First-principles data

| Formula | Case | Method | Remark | Quadrupole coupling C_Q of ⁷¹Ga [MHz] |
|---|---|---|---|---|
| a-InGaZnO₄ obtained at a quenching rate of 270 K ps⁻¹ | Ga atom (bonded to 4 O; 3.80 Å from the defect) at an O vacancy (charge 0; the missing O was bonded to 2 In, 1 Ga and 1 Zn; nearest metals Ga at 1.6 Å, In at 1.9 Å, Zn at 2.0 Å, In at 2.3 Å and In at 3.6 Å) | LAK on r2SCAN geometries | such values missed their lab check; a learned potential made the glass | 12.3 |
| non-crystalline Ga₂O₃ | Ga atom (bonded to 4 O; 3.87 Å from the defect) at an O vacancy (charge 0; the missing O was bonded to 4 Ga; nearest metals Ga at 1.5 Å, Ga at 1.8 Å, Ga at 2.3 Å, Ga at 2.3 Å and Ga at 3.4 Å) | LAK on r2SCAN geometries | such values missed their lab check; a learned potential made the glass | 13.6 |